Computed values

K3OI (Pm-3m) by PBEsol => G_VRH 14.25 GPa, Young's modulus (Voigt–Reuss–Hill average) 34.89 GPa, second-order elastic constant C11 44.05 GPa, second-order elastic constant C12 9.59 GPa, second-order elastic constant C44 12.55 GPa
cubic PbCs2Cl6 (Fm-3m) by GLLB-SC => computed minimum direct energy gap 3.037 eV
chalcopyrite Ga0.5Al0.5P by PBEsol (remark: without LO-TO splitting) => maximum zone-center phonon frequency (no LO-TO splitting) 439 1/cm
cubic ordered Rb0.25K0.75Cl (Pm-3m) by PBE => formation energy from the elements -2.13 eV per atom
trigonal TiLiO2 (P-3m1) by LDA+U => average volume per atom 9.0 A^3/atom
trigonal HfSiC2 (P3m1), (0001) in-plane biaxial strain of +0.8% by PBEsol => isotropic aggregate VS 2.927 km s⁻¹, Debye temperature from elastic constants 414.3 K
SiGeO4 (Cmmm) by PBEsol => Debye temperature from elastic constants 908.3 K
rhombohedral MoTiC (R3m) by PBE => electronic DOS in a window of about ±0.2 eV centered on the Fermi energy 0.742 states/eV per atom, mean Fermi velocity ⟨vF⟩ 2.563 10⁵ m/s
ZrWAlC (P63mc) by PBE => average volume per atom 15.1 A^3/atom
cubic In3La (Pm-3m) by PBE (remark: without LO-TO splitting) => maximum zone-center phonon frequency (no LO-TO splitting) 139 1/cm
AlB2-type NbB2 (P6/mmm) by PBEsol => mean ρ0 × λ over crystal directions 6.045 10⁻¹⁶ Ω m², ρλ figure of merit for basal-plane transport 6.160 10⁻¹⁶ Ω m², ρλ along the c-axis 5.827 10⁻¹⁶ Ω m², polycrystalline Poisson's ratio ν (Hill average) 0.208, polycrystalline longitudinal sound velocity 9.236 km s⁻¹, isotropic aggregate VS 5.607 km s⁻¹
vacancy-ordered double perovskite PtRb2Cl6, constrained to the Cs2PtCl6 lattice by PET-MAD-S 1.6 (machine-learned potential) => G_VRH 5.31 GPa, Young's modulus (Voigt–Reuss–Hill average) 12.75 GPa, second-order elastic constant C11 13.49 GPa, second-order elastic constant C12 3.93 GPa, second-order elastic constant C44 5.69 GPa, polycrystalline Poisson's ratio ν (Hill average) 0.201